Computed values

gas-phase adduct of PtF6 with CH3OH preceding protonolysis to Pt(CH3O)F5 and HF, 2S+1 = 3
functional: PW6B95-D3(BJ)//ωB97X-D3(BJ)
remark: not checked against measurements; strong spin-orbit coupling is left out
enthalpy at 298 K relative to the separated reactants: -142.5 kJ/mol

reactant complex (RC) of the silylation CoCl2(g) + SiH2Cl2(g) → Co(SiHCl2)Cl(g) + HCl(g), spin quartet
functional: PBE0-D3(BJ)//ωB97X-D3(BJ)
remark: not checked against measurements
enthalpy at 298 K relative to the separated reactants: -40.7 kJ/mol

the reactant complex of the gas-phase protolysis Ta(CH3O)2Cl3 + CH3OH → Ta(CH3O)3Cl2 + HCl, singlet
functional: PW6B95-D3(BJ)//ωB97X-D3(BJ)
remark: not checked against measurements
enthalpy at 298 K relative to the separated reactants: -79.2 kJ/mol

product complex of the gas-phase abstraction Pt(CH3)2(cod) + O → Pt(cyclo[CH2CH2CHCHCH2CHCHCH])(CH3)2 + OH, triplet; cod: 1,5-cyclooctadiene
functional: ωB97M-V//ωB97X-D3(BJ)
remark: not checked against measurements
enthalpy at 298 K relative to the separated reactants: -131.5 kJ/mol

exit-channel complex of the gas-phase ReF6 + TiCl4 → ReClF5 + TiCl3F ligand exchange, doublet state
functional: PBE0-D3(BJ)//ωB97X-D3(BJ)
remark: not checked against measurements; strong spin-orbit coupling is left out
enthalpy at 298 K relative to the separated reactants: -26.9 kJ/mol

gas-phase adduct of SiHCl2OH with H2O preceding protonolysis to SiCl2(OH)2 and H2, total electron spin 0
functional: r2SCAN-D4//ωB97X-D3(BJ)
remark: not checked against measurements
enthalpy at 298 K relative to the separated reactants: -30.7 kJ/mol

reactant complex of the gas-phase ligand exchange Ti(CH3)2CpCl + Al(CH3)3 → Ti(CH3)3Cp + Al(CH3)2Cl, total electron spin 0
functional: PW6B95-D3(BJ)//ωB97X-D3(BJ)
remark: not checked against measurements
enthalpy at 298 K relative to the separated reactants: -45.0 kJ/mol

complex between the products CrO2(NH2NH)Cl and HCl of the gas-phase CrO2Cl2 + N2H4 protolysis, total electron spin 0
functional: PW6B95-D3(BJ)//ωB97X-D3(BJ)
remark: not checked against measurements; spin-contaminated
enthalpy at 298 K relative to the separated reactants: -64.5 kJ/mol